We ran HSE06 on As1 Mg2 Rb1 Se1 (space group I-4m2) (-0.5% (001) biaxial strain) and found that its calculated bandgap is 1.38 eV.

We ran PET-OMat-S (machine-learned potential) on Al1 As1 Ga1 Sb1 (space group R3m) (+2% (0001) biaxial strain) and found that its lowest optical phonon frequency at Γ (imaginary shown as negative) is 53.71 cm-1.